Computed values

Q: What does r2SCAN+rVV10 give for zinc blende Zn0.67Mg0.33O with S on 2.08% of the anion sites (stress-free, one quasi-random Zn32Mg16O47S cell)?
A: The CN_eff(Zn) is 3.9, the mean interatomic distance from Zn to its bonded neighbors is 1.975 angstrom, the CN_eff(Mg) is 4.0, the mean interatomic distance from Mg to its bonded neighbors is 1.963 angstrom, the CN_eff(O) is 4.0 and the mean interatomic distance from O to its bonded neighbors is 1.969 angstrom.

Q: What does DD-r2SCAN give for interstitial Fe in alpha-Al2O3 [R-3c] (net spin 1 μB at charge +3 and 0 μB at charge +2) (remark: the spin is unsure; a lower electronic state was found)?
A: The (2+/3+) defect level above the top of the valence band is 2.92 eV and the (2+/3+) defect level below the bottom of the conduction band is 7.23 eV.

Task: estimate the ωB97X-D3(BJ) result for the gas-phase TS for protolytic formation of TaH3F2 from TaH2F3 and H2 with release of HF (on the S = 0 spin surface).
Answer: interatomic distance R(H-F) of the incipient bond 1.07 angstrom and H–F Mayer bond order (forming bond) 0.57

Task: estimate the RPBE//rev-vdW-DF2 result for the dissociation of adsorbed SiCl4 into adsorbed SiCl3 and adsorbed Cl on the Si-terminated (011) surface of PtSi (b < a < c setting) precovered with 5.1 F per nm² (A = 1.58 nm²) (remark: the surface itself rearranges; the layer rearranges into a higher form than its reference, and a lower one may exist; the reactant is unbound in this method, so this means little).
Answer: activation energy from the adsorbed reactant 2.45 eV

Q: What does r2SCAN+rVV10 give for the removal of one surface atom as Nb(g) on clean Nb(110) surface after uptake of 1.1 Br atoms/nm² (cell area 0.92 nm²) (remark: not checked against measurements; an upper bound)?
A: The lowest removal energy found among the sites, with any ligands supplied by the surface is 8.01 eV.

Q: What does HISS give for a gold-for-hafnium substitution in HZO [Pc, no. 7] (net magnetization 1 μB (q = -2), 0 μB (q = -3)) (remark: it has rearranged away from the named sites; this method missed its lab check)?
A: The (3−/2−) defect level above the top of the valence band is 4.05 eV and the (3−/2−) defect level below the bottom of the conduction band is 2.44 eV.

Q: What does ωB97M-V/SMD//B3LYP-D4 with no outer waters give for the aqueous conversion of [Ru(C10H12N2O8)(H2O)]²⁻ (octahedral, singlet, ligand bound by 2 amine N and 3 carboxyl O) to [Ru(C10H12N2O8)]²⁻ (octahedral, singlet, ligand bound by 2 amine N and 4 carboxyl O) (balanced by liquid water; ligand, in any protonation state: ethylenediaminetetraacetate) (remark: not checked against measurements)?
A: The standard Gibbs free energy change at 25 °C is -12.3 kJ mol⁻¹.

Q: What does RPBE//r2SCAN+rVV10 give for the reaction Al(HCOO)* + 2 F* → Al vacancy + AlF2(HCOO)(g) at a top Al atom (originally bonded to 5 F) on α-AlF3(11-20) (1.39 nm² cell) (remark: not checked against measurements)?
A: The E_des of the etch product is 2.40 eV.